Simulation summary

1. NH2 adsorbed on Ru(0001) precovered with 1.9 (Cp) per nm², 1.59 nm² cell: rev-vdW-DF2 net Bader charge on the adsorbate -0.38 e, work function change on adsorption -0.15 eV, highest harmonic wavenumber of the adsorbate 3386 cm-1
2. tBuNH2 adsorbed on α-quartz SiO2(0001) with 9.7 geminal silanols per nm², undissociated, 0.70 molecules/nm²: rev-vdW-DF2//r2SCAN+rVV10 (remark: the same calculation in r2SCAN+rVV10 missed its lab check) adsorption energy (negative if bound) -0.81 eV
3. amorphous InGaZnO4 with 6.9 OH per nm², reaction O-Sn(OMe)3* + H2O → O-Sn(OH)(OMe)2* + MeOH (co-reactant's ligand exchange; following O-H* + Sn(OMe)4 → O-Sn(OMe)3* + MeOH; the grafted Sn is bonded to one O and one OH of the surface), 1.16 nm² cell: RPBE//r2SCAN+rVV10 (remark: r2SCAN+rVV10 missed its lab check on barriers; a higher saddle may lie on the way; one patch of a glass that a learned potential made; the barrier may be largely the molecule's release from another site) activation barrier (from the adsorbed state) 0.69 eV, transition-state energy (relative to the separated reactants) 0.42 eV, reverse barrier (from the adsorbed products) 0.70 eV, overall barrier (largest rise from any state to a later one, desorption included) 0.69 eV
4. monoclinic HfO2 [P21/c], interstitial C, in the growth that favours it most, with chemical potentials relative to the elements of 0 eV for C: r2SCAN with HSE06 band edges (remark: a lower state may be missing; not checked against measurements) formation energy with Fermi level at valence band top (charge +3) -2.15 eV, formation energy with Fermi level at valence band top (charge +2) -0.95 eV, formation energy with Fermi level at valence band top (charge +1) 2.37 eV, formation energy with Fermi level at valence band top (charge 0) 5.91 eV, formation energy with Fermi level in mid gap 4.73 eV
5. diamond cubic Si [Fd-3m], interstitial Cu, charge +1, no free-carrier scattering, 1e20 defects/cm³: PBEsol (partly with r2SCAN force constants) + T-matrix and Boltzmann transport (remark: the same calculation in r2SCAN missed its lab check on dopants that give free carriers) lattice thermal conductivity at 300 K (free paths limited by boundaries to 20 nm) 12.3 W/(m K), lattice thermal conductivity at 300 K (free paths limited by boundaries to 100 nm) 23.7 W/(m K), lattice thermal conductivity at 300 K (free paths limited by boundaries to 1000 nm) 36.7 W/(m K)